Computed values

Formula  Space group  Theory  Remark  Result
K7TaAs4  Pmn21  r2SCAN+rVV10 and r2SCAN  signs depend on the cell's orientation  piezo constant e15 -0.06 C/m2; piezo constant e24 0.09 C/m2; piezo constant e31 -0.03 C/m2; piezo constant e32 0.14 C/m2; piezo constant e33 -0.30 C/m2
SrGeOSe2  P2_12_12_1, No. 19  r²SCAN  signs depend on the cell's orientation  piezo constant e14 -0.19 C/m2; piezo constant e25 0.01 C/m2; piezo constant e36 -0.18 C/m2
GaCdSbS  R3m, No. 160  r2SCAN+rVV10 and r2SCAN  signs depend on the cell's orientation  piezo constant e15 0.01 C/m2; piezo constant e22 0.00 C/m2; piezo constant e31 -0.08 C/m2; piezo constant e33 -0.23 C/m2
InZnF4  P1, No. 1  r²SCAN  signs depend on the cell's orientation  piezo constant e11 -0.45 C/m2; piezo constant e12 -0.43 C/m2; piezo constant e13 -0.16 C/m2; piezo constant e14 0.24 C/m2; piezo constant e15 -0.30 C/m2; piezo constant e16 -0.57 C/m2
AlCa3Na3P4  P6_3mc, No. 186  r²SCAN  signs depend on the cell's orientation  piezo constant e15 0.09 C/m2; piezo constant e31 0.25 C/m2; piezo constant e33 -0.46 C/m2
K2Se2 (potassium diselenide)  P-62m, No. 189  r2SCAN+rVV10 and r2SCAN  signs depend on the cell's orientation  piezo constant e11 -0.03 C/m2
Al4SbAs3  P-43m, No. 215  r2SCAN+rVV10 and r2SCAN  signs depend on the cell's orientation  piezo constant e14 0.07 C/m2
In3SeF7  P3m1, No. 156  r2SCAN+rVV10 and r2SCAN  signs depend on the cell's orientation  piezo constant e15 0.03 C/m2; piezo constant e22 -0.19 C/m2; piezo constant e31 -0.03 C/m2; piezo constant e33 -0.02 C/m2
P2TeS6  R3, No. 146  r2SCAN+rVV10 and r2SCAN  signs depend on the cell's orientation  piezo constant e11 -0.06 C/m2; piezo constant e14 0.22 C/m2; piezo constant e15 -0.10 C/m2; piezo constant e22 1.01 C/m2; piezo constant e31 0.01 C/m2; piezo constant e33 -0.07 C/m2
BaSiB2Se6  P1, No. 1  r²SCAN  signs depend on the cell's orientation  piezo constant e11 0.15 C/m2; piezo constant e12 -0.10 C/m2; piezo constant e13 0.08 C/m2; piezo constant e14 0.08 C/m2; piezo constant e15 0.01 C/m2; piezo constant e16 0.24 C/m2
Sm3NaGeS7  P6_3, No. 173  r²SCAN  signs depend on the cell's orientation  piezo constant e14 -0.10 C/m2; piezo constant e15 -0.21 C/m2; piezo constant e31 -0.32 C/m2; piezo constant e33 1.61 C/m2
VP2O7  P21  r2SCAN+U and HSE06  signs depend on the cell's orientation  piezo constant e34 -0.35 C/m2; piezo constant e36 -0.02 C/m2
CdZnSe2  Cm  r2SCAN+rVV10 and r2SCAN  signs depend on the cell's orientation  piezo constant e11 0.18 C/m2; piezo constant e12 -0.06 C/m2; piezo constant e13 -0.10 C/m2; piezo constant e15 0.06 C/m2; piezo constant e24 -0.15 C/m2; piezo constant e26 -0.06 C/m2
ZrYO3  C2, No. 5  r²SCAN  signs depend on the cell's orientation  piezo constant e14 0.07 C/m2; piezo constant e16 0.14 C/m2; piezo constant e21 0.16 C/m2; piezo constant e22 0.29 C/m2; piezo constant e23 0.29 C/m2; piezo constant e25 0.17 C/m2
CaCu2SiSe4  I-42m  r²SCAN  signs depend on the cell's orientation  piezo constant e14 -0.24 C/m2; piezo constant e36 -0.88 C/m2
NiBiB3O7  Aem2, No. 39  r2SCAN+U and HSE06  signs depend on the cell's orientation  piezo constant e15 0.48 C/m2; piezo constant e24 0.86 C/m2; piezo constant e31 0.93 C/m2; piezo constant e32 1.32 C/m2; piezo constant e33 1.41 C/m2
CaRuO3 (calcium ruthenium trioxide)  P6_322, No. 182  PBEsol+U  signs depend on the cell's orientation  piezo constant e14 0.04 C/m2; piezo constant e25 0.03 C/m2; piezo constant e36 -0.17 C/m2
ScYBa2S5  Cmc2_1, No. 36  r2SCAN+rVV10 and r2SCAN  signs depend on the cell's orientation  piezo constant e15 0.24 C/m2; piezo constant e24 0.08 C/m2; piezo constant e31 0.08 C/m2; piezo constant e32 0.21 C/m2; piezo constant e33 0.24 C/m2
Ga2Cu2SeS3  C2, No. 5  r²SCAN  signs depend on the cell's orientation  piezo constant e14 0.02 C/m2; piezo constant e16 -0.03 C/m2; piezo constant e21 0.00 C/m2; piezo constant e22 0.04 C/m2; piezo constant e23 0.11 C/m2; piezo constant e25 0.02 C/m2
V4CoNiO12  P1, No. 1  r2SCAN+U and HSE06  signs depend on the cell's orientation  piezo constant e21 -0.04 C/m2; piezo constant e22 -0.01 C/m2; piezo constant e23 -0.04 C/m2; piezo constant e24 0.01 C/m2; piezo constant e25 -0.05 C/m2; piezo constant e26 -0.01 C/m2
Ga2AlAsTe3  Cm  r2SCAN+rVV10 and r2SCAN  signs depend on the cell's orientation  piezo constant e31 -0.13 C/m2; piezo constant e32 -0.13 C/m2; piezo constant e33 -0.13 C/m2; piezo constant e35 0.02 C/m2
Au2SrF8  I422, No. 97  r²SCAN  signs depend on the cell's orientation  piezo constant e14 0.01 C/m2
HgCu2SiSeS3  Cm, No. 8  r²SCAN  signs depend on the cell's orientation  piezo constant e11 -0.05 C/m2; piezo constant e12 -0.02 C/m2; piezo constant e13 -0.04 C/m2; piezo constant e15 0.49 C/m2; piezo constant e24 -0.62 C/m2; piezo constant e26 0.00 C/m2
ScMg2PN4  Pmn2_1, No. 31  r²SCAN  signs depend on the cell's orientation  piezo constant e15 -0.28 C/m2; piezo constant e24 -0.37 C/m2; piezo constant e31 -0.84 C/m2; piezo constant e32 -0.66 C/m2; piezo constant e33 2.02 C/m2